ZnBa$_2$GeO [P2$_1$/m], evaluated at temperature T = 300 K by r2SCAN+rVV10 => intragrain lattice thermal conductivity along a for a grain size of 100 nm 0.96 W m-1 K-1, grain-interior phonon thermal conductivity parallel to b at 100 nm grain size 1.5 W m-1 K-1, intragranular κ$_{lat}$ along the c axis (grain size 100 nm) 0.87 W m-1 K-1